Simulation summary

- Cu2O(100) with 5.6 bridging OH per 100 Å² (model for the native oxide on copper), tricarbonyl(trimethylenemethane)ruthenium adsorbed on a full inhibitor layer of (dimethylamino)trimethylsilane (bound by SiMe3(NMe2) + H* → SiC3H9* + C2H7N; 2.8 per nm²), 1.43 nm² cell: HSE06-D3(BJ)//r2SCAN+rVV10 (remark: not checked against measurements) molecular adsorption energy (negative if bound) -0.38 eV
- amorphous InGaZnO_x (In/Ga/Zn molar ratio 5/1/6), O atom (neighbours Ga at 1.97 Å (which has 5 O), Zn at 2.06 Å (5 O), In at 2.11 Å (5 O), In at 2.24 Å (6 O); 2.59 Å from the defect) at an O vacancy (charge 0; the missing O was bonded to 3 In and 1 Zn; nearest metals In at 1.5 Å, Zn at 1.8 Å, In at 2.3 Å, In at 2.9 Å and Zn at 3.3 Å): r2SCAN ΔSCF (remark: not checked against measurements; a learned potential made the glass) core-level O 1s binding-energy shift (relative to its element's mean in the defect-free film) 0.33 eV
- gas-phase protolysis Ni(CH2CHCH2)Cp + HCl → Ni(CH2CHCH2)Cl + CpH: PBE0-D3(BJ) on a saddle from the learned potential OrbMol-v2 (remark: not checked against measurements; DFT didn't confirm this saddle) transition-state electronic energy relative to the separated reactants (singlet path) 45.4 kJ/mol
- non-crystalline HfO2 layer over a non-crystalline InGaZnO4 underlayer, Hf atom (bonded to 6 O at 1.98 to 2.43 Å and 1 F at 2.29 Å; bonded to the added F; 2.2 Å into the amorphous HfO2 from the interface) at an O vacancy with added 2 F (charge 0; 0.8 Å into the amorphous HfO2 from the interface) in a stack: HSE06 ΔSCF (remark: atoms' shifts narrowly missed their lab check; one small model of the interface; includes a wider rearrangement of the stack; atoms move off their sites; the frozen core made Hf's shifts 21% too large in test molecules) core-level Hf 4f binding-energy shift (relative to the mean line inside the amorphous HfO2 without the defect) -0.13 eV
- bare Si(100), with buckled dimers (p(2×2)), S atom (bonded to 2 H, and to Si of the surface) of intact adsorbed H2S, coverage 0.85 per nm²: r2SCAN on r2SCAN+rVV10 geometries (remark: at best metastable, as a reacted form is lower) Bader charge of S (ground state) -0.15 e, Bader charge of S (with the core hole, counting its charge) -0.20 e, adsorbate's gain of Bader electrons with the core hole (which overstates the charge transfer) 0.53
- aqueous-phase Si–C scission by F⁻ in the Si(OH)3-CH2SiH3 cluster model of SiC or SiCO, 4 further explicit waters, etchant at 1 mol/L, associative path: r2SCAN-D4/SMD//B3LYP-D4 (remark: this method missed its lab check) Gibbs energy barrier at 25 °C (largest rise from the reactants or any minimum reached first) 125.5 kJ/mol, log10 of the Eyring rate per bond in s⁻¹ (25 °C, 1 mol/L of etchant) -9.2
- (benzene)(1,3-cyclohexadiene)ruthenium adsorbed on diamond(100)-(2×1), with one H on each dimer atom, coverage 0.99 per nm², intact: HSE06-D3//r2SCAN+rVV10 (remark: not checked against measurements) adsorption energy (negative if bound) -0.60 eV
- amorphous InGaZnO_x (In/Ga/Zn molar ratio 5/1/3), O atom (bonded to 3 In at 2.11 to 2.16 Å), defect-free, quenched sample 1: r2SCAN (remark: such values missed their lab check; a learned potential made the glass) quadrupole coupling C_Q of ¹⁷O 2.27 MHz, field-gradient asymmetry η 0.05